## amorphous InGaZnO4, O atom (bonded to 1 In, 1 Ga and 2 Zn at 1.85 to 2.18 Å), defect-free, quenched sample 6
r2SCAN results
remark: such values missed their lab check; a learned potential made the glass
quadrupole coupling C_Q of ¹⁷O: -2.56 MHz
field-gradient asymmetry η: 0.36